Simulation summary

Within PBEsol on rescaled r²SCAN geometries, the Ti-Ti pair (Ti on Al's site) in NiAl in Pm-3m (CsCl type structure, 108-site supercell) (remark: not checked against measurements; may not be converged with the k-mesh) is found to have an Eb of the most stable configuration found (Eb > 0 for attraction) of 0.040 eV.
Within rev-vdW-DF2, one strontium atom on an unsupported, defect-free monolayer of 1H-NbS2 (remark: the same calculation in r2SCAN+rVV10 missed its lab check) is found to have an E_bind at the most favourable binding site, free-atom reference, positive when bound of 5.11 eV, a transition-state energy for penetration relative to the free atom of 1.01 eV, an energy change on moving one Sr atom from the bulk to its most stable site of -3.53 eV and a formation energy of the pass-through transition state, referenced to bulk Sr of 2.60 eV.
one zinc atom on an unsupported 1H-WS2 monolayer with two neighbouring columns of sulfur removed was studied in rev-vdW-DF2 on r²SCAN+rVV10 geometries (remark: the same calculation in r2SCAN+rVV10 missed its lab check), where its E_bind at the most favourable binding site, free-atom reference, positive when bound equals 0.53 eV, its transition-state energy for penetration relative to the free atom equals 1.56 eV, its lowest-energy-site energy with respect to an adatom on the pristine monolayer equals -0.39 eV and its ΔETS for passing through the sheet (ref. adatom on pristine sheet) equals 1.70 eV.
Within rev-vdW-DF2 on r²SCAN+rVV10 geometries, single Ru atom on freestanding pristine monolayer 1T-TiS2 (remark: the same calculation in r2SCAN+rVV10 missed its lab check) is found to have an E_bind at the most favourable binding site, free-atom reference, positive when bound of 5.76 eV and a transition-state energy for penetration relative to the free atom of -4.16 eV.
Within HSE06+rVV10 on r²SCAN+rVV10 geometries, Rh single atom on defective free-standing 1H-MoSe2 monolayer with one missing Mo atom (remark: the same calculation in r2SCAN+rVV10 missed its lab check) is found to have an E_bind at the most favourable binding site, free-atom reference, positive when bound of 8.93 eV, a transition-state energy for penetration relative to the free atom of -4.31 eV, a lowest-energy-site energy with respect to an adatom on the pristine monolayer of -6.51 eV and a ΔETS for passing through the sheet (ref. adatom on pristine sheet) of -1.89 eV.
one Ag atom on free-standing monolayer h-BN with a single B vacancy whose 3 rim atoms are replaced by O was studied in r²SCAN+rVV10 (remark: this method missed its lab check), where its E_bind at the most favourable binding site, free-atom reference, positive when bound equals 0.41 eV, its transition-state energy for penetration relative to the free atom equals 3.20 eV, its energy change on moving one Ag atom from the bulk to its most stable site equals 2.76 eV, its formation energy of the pass-through transition state, referenced to bulk Ag equals 6.37 eV, its lowest-energy-site energy with respect to an adatom on the pristine monolayer equals -0.11 eV and its ΔETS for passing through the sheet (ref. adatom on pristine sheet) equals 3.50 eV.
Within rev-vdW-DF2 on r²SCAN+rVV10 geometries, one Cu atom on free-standing pristine hexagonal bilayer SiO2 (remark: the same calculation in r2SCAN+rVV10 missed its lab check) is found to have an E_bind at the most favourable binding site, free-atom reference, positive when bound of 0.20 eV and a transition-state energy for penetration relative to the free atom of 0.15 eV.
Within RPBE on r²SCAN+rVV10 geometries, one aluminum atom on an unsupported 1H-MoS2 monolayer with two neighbouring columns of sulfur removed (remark: the same calculation in r2SCAN+rVV10 missed its lab check) is found to have an E_bind at the most favourable binding site, free-atom reference, positive when bound of 2.42 eV, a transition-state energy for penetration relative to the free atom of -1.04 eV, a lowest-energy-site energy with respect to an adatom on the pristine monolayer of -1.43 eV and a ΔETS for passing through the sheet (ref. adatom on pristine sheet) of -0.05 eV.
Pt (single atom) / free-standing pristine 1L GaS was studied in HSE06+rVV10 on r²SCAN+rVV10 geometries (remark: the same calculation in r2SCAN+rVV10 missed its lab check), where its E_bind at the most favourable binding site, free-atom reference, positive when bound equals 5.06 eV and its transition-state energy for penetration relative to the free atom equals -2.38 eV.
single Al atom on Te-deficient freestanding monolayer 1H-MoTe2, one Te atom removed from the top surface was studied in RPBE on r²SCAN+rVV10 geometries (remark: the same calculation in r2SCAN+rVV10 missed its lab check), where its E_bind at the most favourable binding site, free-atom reference, positive when bound equals 3.16 eV, its transition-state energy for penetration relative to the free atom equals -0.11 eV, its lowest-energy-site energy with respect to an adatom on the pristine monolayer equals -2.23 eV and its ΔETS for passing through the sheet (ref. adatom on pristine sheet) equals 0.83 eV.
one silver atom on an unsupported 1H-WS2 monolayer with two neighbouring columns of sulfur removed was studied in HSE06+rVV10 on r²SCAN+rVV10 geometries (remark: the same calculation in r2SCAN+rVV10 missed its lab check), where its E_bind at the most favourable binding site, free-atom reference, positive when bound equals 2.74 eV, its transition-state energy for penetration relative to the free atom equals 0.72 eV, its lowest-energy-site energy with respect to an adatom on the pristine monolayer equals -2.18 eV and its ΔETS for passing through the sheet (ref. adatom on pristine sheet) equals 1.29 eV.
The substitutional Si-S pair (both on Cu sites) in Cu in Fm-3m (separated by 4.46 Å, their lattice sites by 4.37 Å, 2 host atoms adjacent to both, 108-site supercell) was studied in PBEsol on rescaled r²SCAN geometries (remark: the same calculation in r2SCAN missed its lab check on indium's pairs in Cu and Ag), where its binding energy (positive for attraction) equals -0.033 eV.
The Cu_Al-H_i pair in Al in Fm-3m (supercell with 108 lattice sites) was studied in PBEsol on rescaled r²SCAN geometries (remark: not checked against measurements; takes r2SCAN's k-mesh correction, which is too large for this functional), where its Eb of the most stable configuration found (Eb > 0 for attraction) equals 0.070 eV.
single Pt atom on free-standing monolayer 1H-MoS2 with a V_MoS6 vacancy complex (one Mo and its six S neighbours missing) was studied in r²SCAN+rVV10 (remark: this method missed its lab check; the empty opening is metastable), where its E_bind at the most favourable binding site, free-atom reference, positive when bound equals 7.94 eV, its energy change on moving one Pt atom from the bulk to its most stable site equals -1.83 eV and its lowest-energy-site energy with respect to an adatom on the pristine monolayer equals -4.83 eV.
Within RPBE on r²SCAN+rVV10 geometries, one Mo atom on free-standing pristine monolayer 1T-PtSe2 (remark: the same calculation in r2SCAN+rVV10 missed its lab check; may not be converged) is found to have an E_bind at the most favourable binding site, free-atom reference, positive when bound of 3.60 eV and a transition-state energy for penetration relative to the free atom of -1.13 eV.
Within HSE06+rVV10 on r²SCAN+rVV10 geometries, single Na atom on a freestanding h-BN monolayer with a tetravacancy made by removing one boron atom and its three nearest neighbours (remark: the same calculation in r2SCAN+rVV10 missed its lab check) is found to have an E_bind at the most favourable binding site, free-atom reference, positive when bound of 0.56 eV, a transition-state energy for penetration relative to the free atom of -0.08 eV, a lowest-energy-site energy with respect to an adatom on the pristine monolayer of -0.42 eV and a ΔETS for passing through the sheet (ref. adatom on pristine sheet) of 0.05 eV.
Within HSE06+rVV10 on r²SCAN+rVV10 geometries, V adatom on freestanding h-BN (monolayer) with a four-atom pore, made by removing one N and its three neighbours, with each of the 6 rim atoms capped by a single H (remark: the same calculation in r2SCAN+rVV10 missed its lab check) is found to have an E_bind at the most favourable binding site, free-atom reference, positive when bound of 0.59 eV, a transition-state energy for penetration relative to the free atom of 0.44 eV, a lowest-energy-site energy with respect to an adatom on the pristine monolayer of -0.04 eV and a ΔETS for passing through the sheet (ref. adatom on pristine sheet) of 0.99 eV.
Within rev-vdW-DF2 on r²SCAN+rVV10 geometries, a pristine free-standing hexagonal SiO2 bilayer with one H atom on it (remark: barely checked against measurements) is found to have a BE at the most stable site (vs. gas-phase atom, positive if bound) of 0.16 eV and an energy relative to ½ H2 (at its deepest site) of 2.26 eV.
Within RPBE on r²SCAN+rVV10 geometries, single Sn atom on S-deficient freestanding monolayer 1H-WS2, one S atom removed from the top surface (remark: the same calculation in r2SCAN+rVV10 missed its lab check) is found to have an E_bind at the most favourable binding site, free-atom reference, positive when bound of 2.13 eV, a transition-state energy for penetration relative to the free atom of 5.99 eV, a lowest-energy-site energy with respect to an adatom on the pristine monolayer of -1.66 eV and a ΔETS for passing through the sheet (ref. adatom on pristine sheet) of 6.46 eV.
Hf single atom on defective free-standing 1H-TaS2 monolayer with one missing Ta atom was studied in RPBE on rev-vdW-DF2 geometries (remark: the same calculation in r2SCAN+rVV10 missed its lab check), where its E_bind at the most favourable binding site, free-atom reference, positive when bound equals 11.80 eV, its transition-state energy for penetration relative to the free atom equals -8.07 eV, its lowest-energy-site energy with respect to an adatom on the pristine monolayer equals -5.51 eV and its ΔETS for passing through the sheet (ref. adatom on pristine sheet) equals -1.77 eV.
Within rev-vdW-DF2 on r²SCAN+rVV10 geometries, Sc single atom on defective free-standing 1H-MoSe2 monolayer with one missing Mo atom (remark: the same calculation in r2SCAN+rVV10 missed its lab check) is found to have an E_bind at the most favourable binding site, free-atom reference, positive when bound of 9.92 eV and a lowest-energy-site energy with respect to an adatom on the pristine monolayer of -8.03 eV.
one W atom on free-standing graphene with a four-atom hole (one C and its three neighbours) was studied in rev-vdW-DF2 on r²SCAN+rVV10 geometries (remark: the same calculation in r2SCAN+rVV10 missed its lab check), where its E_bind at the most favourable binding site, free-atom reference, positive when bound equals 6.54 eV and its lowest-energy-site energy with respect to an adatom on the pristine monolayer equals -5.86 eV.
Within HSE06+rVV10 on r²SCAN+rVV10 geometries, one Au atom on free-standing monolayer 1H-MoS2 with a vacancy of one Mo and three of its S neighbours (cut from the upper face) (remark: the same calculation in r2SCAN+rVV10 missed its lab check) is found to have an E_bind at the most favourable binding site, free-atom reference, positive when bound of 3.46 eV, a transition-state energy for penetration relative to the free atom of -2.80 eV, a lowest-energy-site energy with respect to an adatom on the pristine monolayer of -2.66 eV and a ΔETS for passing through the sheet (ref. adatom on pristine sheet) of -2.00 eV.
Within PBEsol on rescaled r²SCAN geometries, the Cu_Ir-C_i pair in Ir in Fm-3m (separated by 3.36 Å, 3 host atoms adjacent to both, 6 Ir around C, 108-site supercell) (remark: not checked against measurements) is found to have a binding energy (positive for attraction) of 0.234 eV.